First-principles data

Task: estimate the r2SCAN+rVV10 result for a surface Ti atom (bonded to 7 Si, and to F of the adsorbate; level with the adsorbate-free surface's top heavy atom) beside reacted SF4 (split into S (on Si and Ti), 3 × F (on Ti) and F (on Si and Ti)) on clean (001) face of TiSi2 in the C54 structure (coverage 0.64 per nm²) (remark: the thin slab distorts; the surface is metastable, as it has a lower form; other products may be lower).
Answer: shortest bond length Ti-Si 2.57 Å, longest bond length Ti-Si 2.77 Å and bond length Ti-F (to the adsorbate) 2.29 Å